formula	space group	method	average volume per atom [Å3/atom]
Pb3Mg2Se2Te3	Immm	PET-MAD-S 1.6 (machine-learned potential)	30